Computed values

rev-vdW-DF2 predicts that Al(CH3)3Cl adsorbed on Rh(100) has a shortest C–Rh bond length between adsorbate and surface of 2.09 angstrom, a shortest Cl–Rh bond length between adsorbate and surface of 2.46 angstrom, a maximum Al–C bond distance in the adsorbate of 2.47 angstrom and a length of the Al–Cl bond in the adsorbed state of 2.26 angstrom.